Sn2ZrPbO6 (Fm-3m)
functional: optB88-vdW
calculated minimum direct energy gap: 1.862 eV

Zn2SSe (R3m), +2.4% uniaxial strain along [0001], other dimensions held
functional: PBEsol
calculated minimum direct energy gap: 1.258 eV

ellisite (Tl3AsS3) (R3m), P = 2 GPa
functional: HSE06@PBE
calculated minimum direct energy gap: 1.290 eV

In6WO12 (R-3)
functional: HSE06@PBE
calculated minimum direct energy gap: 3.668 eV

Ga2ScAlO6 (P1), biaxial ε∥ = +0.5%, (100) plane
functional: PBE0+D3(BJ)-ATM
calculated minimum direct energy gap: 5.786 eV

Al3NP2 (P3m1), biaxial ε∥ = +3%, (0001) plane
functional: LDA
calculated minimum direct energy gap: 0.257 eV

Ge3SiO8 (Immm), -1.2% uniaxial strain along [100]
functional: LDA
calculated minimum direct energy gap: 2.802 eV

SrAlGeH (P3m1)
functional: RPBE
calculated minimum direct energy gap: 1.274 eV

GeF2 (Pnma)
functional: PBE
calculated minimum direct energy gap: 4.061 eV

HfSnSi2O8 (I-4m2)
functional: HSE06@PBE
calculated minimum direct energy gap: 4.765 eV

In3P2As (P3m1), biaxial ε∥ = +2%, (0001) plane
functional: LDA
remark: doubtful: the gap is so narrow that the bands may be crossed or inverted
calculated minimum direct energy gap: 0.079 eV

YLuO3 (P3m1), ε_[0001] = +0.8%, uniaxial
functional: HSE06@PBE
calculated minimum direct energy gap: 6.229 eV